Computed values

compound; symmetry; system; method; relaxation volume difference ΔΩ_rel (pair minus sum of isolated defects) [Å^3]; maximum displacement d_max of the host atoms [Å]; partial charge on silicon from Bader analysis [e]; minimum Si-Mo distance [Å]; offset Δr(Si) from the lattice site [Å]; partial charge on hydrogen from Bader analysis [e]
Mo; Im-3m; Si-H pair (Si on Mo's site and interstitial H), 108-site supercell, 3.62 Å apart, sharing 1 host neighbour, H beside 4 Mo; r2SCAN meta-GGA; 0.0; 0.08; -0.54; 2.73; 0.01; -0.52